Formula  Symmetry  Theory  Result
B₂TeO₅  C2/c, #15  r2SCAN+rVV10  modulus of rigidity 11.1 GPa; elastic modulus (E) 29.0 GPa; negative ratio of transverse to axial strain 0.30; density 3.65 g/cc; incompressibility K 16.7 GPa; universal anisotropic index 9.8
La-Pt-Bi compound La₃Pt₃Bi₄  I-43d, #220  r2SCAN+rVV10  mean Bader effective charge QB of La 1.56 e; mean Bader effective charge QB of Pt -1.25 e; mean Bader effective charge QB of Bi -0.24 e